| Formula | Symmetry | Case | Functional | Remark | Result |
|---|---|---|---|---|---|
| BeHg<sub>6</sub>Te<sub>7</sub> | R3 | V<sub>Te</sub>[0] center (site 2 of 3), supercell size: 28 atoms | r²SCAN | - | calculated widest gap near the Fermi level 0.797 eV; calculated gap between filled and empty levels 0.797 eV |
| Mg<sub>2</sub>RuPt<sub>9</sub> | P4/mmm | Pd<sub>Ru</sub> center, substituted fraction x = 1/4 | r²SCAN | doubtful | substitution energy -0.57 eV |
| ScBiTe<sub>3</sub> | R3m | - | r2SCAN+D3(BJ) | - | hole mass (harmonic mean over directions) 0.484 m_e |
| V<sub>9</sub>Se<sub>8</sub> | P1 | - | GGA-PBEsol | - | density of states within about 0.4 eV of the Fermi level 0.643 states/eV per atom |
| WGe<sub>2</sub> | I4/mmm | Pd<sub>W</sub> center, substituted fraction x = 1/9 | r²SCAN | - | density of states within about 0.4 eV of the Fermi level 0.237 states/eV per atom |
| Ir<sub>2</sub>HgO<sub>6</sub> | P-31m | - | AM05 | - | density of states within about 0.4 eV of the Fermi level 0.731 states/eV per atom; largest spin moment on one atom 0.000 μB |
| Ti<sub>3</sub>Ni<sub>4</sub> | R-3 | Zr<sub>Ni</sub> center (8-fold site), 12.5% Zr doping | HSE | - | density of states within about 0.4 eV of the Fermi level 0.682 states/eV per atom |
| Mg<sub>2</sub>CdZnS<sub>3</sub>Te | Pm | - | GGA-PBEsol | - | density 3.827 g/cm³; mean distance to the nearest neighbour 2.430 Å; lattice constant a 6.647 Å; lattice constant b 4.144 Å; lattice constant c 7.092 Å; β of the conventional cell 90.58 ° |
| Ta<sub>3</sub>W<sub>2</sub>N<sub>5</sub> | Amm2 | - | r²SCAN | - | lattice constant a 2.877 Å; lattice constant b 2.909 Å; lattice constant c 25.14 Å |
| Ga<sub>3</sub>NAsSb | Cm | - | r²SCAN | - | shortest distance between two atoms 1.953 Å |
| NiSi2 | Fm-3m | Ag substituting for Si, 1 in 16 | BLYP | doubtful: it includes the strain energy of another functional's geometry | substitution energy 0.53 eV |
| Co2FeSi | Fm-3m | In substituting for Fe, 1 in 8 | MACE-MPA-0 (machine-learned potential) | - | substitution energy 1.67 eV |
| Hf<sub>2</sub>Ni<sub>3</sub>Cu<sub>4</sub> | C2/m | - | vdW-DF-C09 | - | calculated band gap 0.00 eV |
| Heusler Rh2CuSn | Fm-3m | (110) surface, 4.3 Å film | r2SCAN+SOC | doubtful: it includes the strain energy of another functional's geometry | surface energy 1.71 J/m² |
| MoWSe<sub>6</sub> | Amm2 | - | BEEF-vdW | - | volume 26.6 Å³ per atom |
| HfZrS<sub>2</sub>Se<sub>2</sub> | - | isolated sheet | r²SCAN | - | ionization energy 6.22 eV |